DFT results

formula & symmetry & system & theory & remark & result \\
\hline
Hf$_2$TaC$_3$ (10$\bar{1}$0) & P$\bar{3}$m1 & film thickness 8.3 Å & PBEsol & - & surface energy 3.9 J/m² \\
CoAl (10$\bar{1}$0) & R$\bar{3}$m & film thickness 3.9 Å & PBE & - & density of states within about 0.2 eV of the Fermi level 1.055 states/eV per atom; spin polarisation near the Fermi level -47.99 %; largest spin moment on one atom 1.482 μB \\
HgS & P63mc & (10-10) surface, 7.2 Å film & LDA & doubtful: it includes the strain energy of another functional's geometry & surface energy 0.5 J/m² \\
ZrSeTe & P3m1 & nanosheet, 4 layers thick & PBE & - & density of states within about 0.2 eV of the Fermi level 0.246 states/eV per atom \\
NiW (110) & P4/mmm & film thickness 9.4 Å & PBEsol & - & density of states within about 0.2 eV of the Fermi level 0.901 states/eV per atom \\
BaSrPb2O6 & Imm2 & - & AM05 & - & volume 15 Å³ per atom \\
Sb$_4$S$_3$Se$_3$ & Pm & - & PET-MAD-S 1.6+D3(BJ) (machine-learned potential) & - & bulk modulus 23 GPa \\
GeSiS$_4$ & I$\bar{4}$ & $\mathrm{Bi_{Si}}$, 1 of 5 replaced & PET-OMat-S (machine-learned potential) & - & substitution energy 2.6 eV \\